DFT results

Calculations on AsIr₂SbZr₂ (space group Pm, #6) with HSE yield a calculated band gap of 1.45 eV.
Calculations on Na4SmDy3S8 (space group R-3m) with HSE (remark: 4f levels left out) yield a calculated band gap of 3.16 eV.